Computed values

gas-phase ion-pair formation e⁻ + ZnMe(NCO) → ZnMe⁺ + NCO⁻ + e⁻; r2SCAN-D4//ωB97X-D3(BJ) (remark: not checked against measurements); thermochemical threshold E_th(0 K): 8.56 eV
the gas-phase dissociative electron attachment e⁻ + TaO2 → TaO⁻ + O; CCSD(T)//ωB97X-D3(BJ) (remark: not checked against measurements); thermochemical threshold E_th(0 K): 5.79 eV
gas-phase ion-pair formation e⁻ + P(vinyl) → P⁻ + C2H3⁺ + e⁻; B2GP-PLYP-D3(BJ)//ωB97X-D3(BJ) (remark: not checked against measurements); thermochemical threshold E_th(0 K): 11.46 eV
gas-phase dissociative ionization e⁻ + Ti(NEtMe) → Ti + NEtMe⁺ (rearranged) + 2 e⁻; ωB97M-V//ωB97X-D3(BJ) (remark: not checked against measurements; a ground state's spin is unsure); thermochemical threshold E_th(0 K): 7.85 eV
the gas-phase dissociative ionization e⁻ + SbPhCl2 → SbPhCl + Cl⁺ + 2 e⁻; B2GP-PLYP-D3(BJ)//ωB97X-D3(BJ) (remark: not checked against measurements); thermochemical threshold E_th(0 K): 16.27 eV
the gas-phase dissociative ionization e⁻ + GaH(PH3) → Ga(PH3) + H⁺ + 2 e⁻; ωB97M-V//ωB97X-D3(BJ) (remark: not checked against measurements); thermochemical threshold E_th(0 K): 16.29 eV
gas-phase dissociative ionization e⁻ + InH2(OEt) → InH2⁺ + OEt + 2 e⁻; CCSD(T)//ωB97X-D3(BJ) (remark: not checked against measurements; a structure keeps a stray imaginary mode); thermochemical threshold E_th(0 K): 10.12 eV
gas-phase dissociative ionization e⁻ + EtC≡CEt → CH3CH2CCCH2⁺ + CH3 + 2 e⁻, parent molecule: 3-hexyne; ωB97M-V//ωB97X-D3(BJ); thermochemical threshold E_th(0 K): 10.95 eV